BLYP gives the (100) surface of MgTaNbO6 in P-421m (9.5 Å film) (remark: doubtful: it includes the strain energy of another functional's geometry) a specific surface energy of 0.77 J/m2.
PBEsol gives the cubic Al3Zn(111) surface in Pm-3m, #221 (9.3 Å film) (remark: doubtful: it includes the strain energy of another functional's geometry) a specific surface energy of 0.92 J/m2.
PET-MAD-S 1.6 (machine-learned potential) gives the tetragonal zirconium trialuminide(100) surface (4.0 Å film) a specific surface energy of 1.71 J/m2.
MACE-MPA-0 (machine-learned potential) predicts that the orthorhombic SrBiO2Br(100) surface in Cmcm, #63 (11.7 Å film) has a specific surface energy of 0.85 J/m2.
PBE predicts that the (100) surface of Sr2Pt2Cd in Immm (6.8 Å film) (remark: doubtful: it includes the strain energy of another functional's geometry) has a specific surface energy of 0.74 J/m2.
r2SCAN predicts that the tetragonal Hf4NbC5(110) surface in I4/mmm, #139 (4.6 Å film) (remark: doubtful: it includes the strain energy of another functional's geometry) has a specific surface energy of 1.93 J/m2.
PBE gives a (11-20) slab of hexagonal TiS (titanium(II) sulfide) in P-6m2, #187 (6.4 Å film) (remark: doubtful: it includes the strain energy of another functional's geometry) a specific surface energy of 1.68 J/m2.
PBEsol predicts that the (100) surface of Ag2CuSn in Pmn21 (4.6 Å film) has a specific surface energy of 0.85 J/m2.
MACE-MPA-0 (machine-learned potential) predicts that the orthorhombic PtNiSi2(010) surface in Pmc2_1, #26 (11.7 Å film) has a specific surface energy of 1.78 J/m2.
PBEsol predicts that the (100) surface of RbMnTe2 in I-4m2 (8.6 Å film) has a specific surface energy of 0.25 J/m2.
PBE predicts that the (010) surface of KScBr4 in Cmmm (15.9 Å film) has a specific surface energy of 0.03 J/m2.
PBEsol gives the trigonal GaAl2Sb3(11-20) surface in P3m1, #156 (6.5 Å film) a specific surface energy of 0.63 J/m2.